Simulation summary

Crystal  Space group  System  Theory  Remark  Isotropic ¹¹⁵In hyperfine coupling a [MHz]  Axial ¹¹⁵In hyperfine coupling b (A∥ = a + 2b) [MHz]
InGaZnO4  P2/m  Se on O's site, Ga and Zn ordered in rows, charge +3, spin 1/2, on the O site with 1 Ga and 3 In at a mean 2.15 Å, about C1 symmetry, nucleus: In with 6 O at 2.14 to 2.22 Å, 4.19 Å from the atom with the most spin  DFT-HSE06  this charge is never the stable one; the isotropic part lacks core polarization  39.8  7.85
bixbyite In2O3  No. 206  N replacing O paired with interstitial F, charge -1, spin 1/2, about C1 symmetry, nucleus: In with 1 N at 2.13 Å and 5 O at 2.18 to 2.23 Å, 2.13 Å from the atom with the most spin  PBEsol on HSE06 geometries  a lower, rearranged state exists; the isotropic part lacks core polarization  -203  -0.72